First-principles data

compound	space group	case	functional	remark	ΔE_sub [eV]
monoclinic Na2O13Ti6	C2/m	Na-site Pb (PbNa), 1-in-4 replacement	AM05	doubtful: it includes the strain energy of another functional's geometry	2.21
Sr2Ir3CuGe4	C222	Al substituting for Ge (site 1 of 3), 1 in 12	BEEF-vdW	-	-0.52
Nb5Te4	I4/m	Ta substituting for Nb (12-fold site), 1 in 15	r²SCAN+SOC	doubtful: it includes the strain energy of another functional's geometry	0.21
tetragonal La5MgSc2	I4mm	Mg-site In (InMg), 1-in-4 replacement	HSE	doubtful: the cells may differ in a second way, such as a distortion that only some of them made, so their differences needn't come from the stated change	-0.53
M-type GdTaO4	C2/c	S substituting for O (4-fold site), 1 in 16	GGA-PBEsol	-	4.12
Ba2Au2Al6Si3	I4mm	Hg substituting for Al (next to 1 Al and 4 Au), 1 in 12	HSE	-	0.80
trigonal Ba3Ir2O9Sc	P-3m1	Ba-site Y (YBa) (site 1 of 2), 1-in-6 replacement	GGA-PBEsol	doubtful	-1.20
beta-AgAlO2	-	Ag-site Co (CoAg), 1-in-8 replacement	MS1	doubtful: it includes the strain energy of another functional's geometry	-0.23
monoclinic Ge2HfO8Si	C2/m	Ge-site Sn (SnGe), 1-in-4 replacement	DFT-LDA	doubtful: it includes the strain energy of another functional's geometry	0.47
BaSrRhGe	R3m	Mg substituting for Sr, 1 in 7	GGA-PBEsol	-	0.71
two-layer pseudowollastonite (CaO3Si)	-	Si-site Au (AuSi) (site 2 of 2), 1-in-6 replacement	GGA-PBEsol	-	11.08
orthorhombic AlB4Cr2V	Pmmm	vanadium-site W (W_V), 1-in-4 replacement	TM	doubtful: it includes the strain energy of another functional's geometry	1.45
fluorite-type NiSi2	-	Ni-site In (InNi), 1-in-16 replacement	MACE-MPA-0 (machine-learned potential)	-	4.56
tetragonal Co5Sn7	I4mm	Co-site Fe (FeCo) (9-fold site), 1-in-15 replacement	r²SCAN	-	0.84
t-HfO2	-	Hf-site W (WHf), 1-in-16 replacement	r²SCAN	doubtful: two programs disagree under PBEsol	6.27
wurtzite MgSe	P63mc	Mg-site Na (NaMg), 1-in-18 replacement	r²SCAN	-	2.46